First-principles data

Mo-site S at the symmetric tilt grain boundary with (114) boundary plane and [1-10] tilt axis in C11b MoSi2, substitutional at the most open Mo site, one solute per 0.81 nm²; DFT-r2SCAN (remark: not checked against measurements; the solute relaxes over 1 Å off that site); solute segregation energy, referenced to a substitutional site in bulk MoSi2 (negative values favour segregation): -2.36 eV